We ran r²SCAN+rVV10 on Na3AsSe3 (space group P213) and found that its mean Na Bader volume is 9.8 Å3, its mean As Bader volume is 23.6 Å3 and its mean Se Bader volume is 39.4 Å3.